Computed values

DFT-HSE06 run on Gd3 N1 O5 Zr1 (No. 36) finished: E_f = -3.1 eV per atom